Q: What does r2SCAN+rVV10//rev-vdW-DF2 give for the reaction Al(CH3CH(CH2)CH3)3* → Al(CH3CH(CH2)CH3)2* + CH3CH(CH2)CH3* on Al-terminated θ-CuAl2(001) precovered with 7.1 Cl per nm² (1.83 nm² cell) (remark: the same calculation in rev-vdW-DF2 missed its lab check on clean surfaces' barriers; the surface itself rearranges; it may split as it lands; the layer rearranges into a higher form than its reference, and a lower one may exist)?
A: The barrier height from the adsorbed reactant to the transition state is 1.14 eV.